At the r2SCAN level, a chlorine interstitial (Cl_i) in hexagonal ZrB2 in P6/mmm (in equilibrium with HCl and H2 at 1 bar each, compound phases excluded) (remark: not checked against measurements) shows a log10 of the equilibrium concentration of dissolved Cl in atoms per host atom at 100 °C of -167.9, a log10 of the equilibrium concentration of dissolved Cl in atoms per host atom at 400 °C of -95.5 and a log10 of the equilibrium concentration of dissolved Cl in atoms per host atom at 800 °C of -61.9.
According to PBEsol on rescaled r2SCAN geometries, a chlorine interstitial (Cl_i) in hexagonal AlTi2C in P6_3/mmc (P_Cl2 = 1 bar, solid solution only, compounds not considered) (remark: not checked against measurements) has a log10 of the equilibrium concentration of dissolved Cl in atoms per host atom at 100 °C of -13.5, a log10 of the equilibrium concentration of dissolved Cl in atoms per host atom at 400 °C of -9.8 and a log10 of the equilibrium concentration of dissolved Cl in atoms per host atom at 800 °C of -8.0.
According to r2SCAN+rVV10 on rescaled r2SCAN geometries, a chlorine interstitial (Cl_i) in hexagonal AlTa2C in P6_3/mmc (P_Cl2 = 1 bar, solid solution only, compounds not considered) (remark: not checked against measurements) has a log10 of the equilibrium concentration of dissolved Cl in atoms per host atom at 100 °C of -32.3, a log10 of the equilibrium concentration of dissolved Cl in atoms per host atom at 400 °C of -20.2 and a log10 of the equilibrium concentration of dissolved Cl in atoms per host atom at 800 °C of -14.6.
At the PBEsol on rescaled r2SCAN geometries level, interstitial Cl in CoSi in P213 (under 1 bar of Cl2, if no compound forms) (remark: not checked against measurements; the small cell strains the interstitial, raising its energy) shows a log10 of the equilibrium concentration of dissolved Cl in atoms per host atom at 100 °C of -116.8, a log10 of the equilibrium concentration of dissolved Cl in atoms per host atom at 400 °C of -67.0 and a log10 of the equilibrium concentration of dissolved Cl in atoms per host atom at 800 °C of -43.8.
According to RPBE on rescaled r2SCAN geometries, interstitial Cl in TiAl in P4/mmm (under 1 bar each of HCl and H2, if no compound forms) (remark: not checked against measurements; run without spin, though r2SCAN would give the crystal moments) has a log10 of the equilibrium concentration of dissolved Cl in atoms per host atom at 100 °C of -49.1, a log10 of the equilibrium concentration of dissolved Cl in atoms per host atom at 400 °C of -29.6 and a log10 of the equilibrium concentration of dissolved Cl in atoms per host atom at 800 °C of -20.5.
According to RPBE on rescaled r2SCAN geometries, a chlorine interstitial (Cl_i) in orthorhombic IrSi in Pnma (P_Cl2 = 1 bar, solid solution only, compounds not considered) (remark: not checked against measurements; the small cell strains the interstitial, raising its energy) has a log10 of the equilibrium concentration of dissolved Cl in atoms per host atom at 100 °C of -71.8, a log10 of the equilibrium concentration of dissolved Cl in atoms per host atom at 400 °C of -41.8 and a log10 of the equilibrium concentration of dissolved Cl in atoms per host atom at 800 °C of -27.9.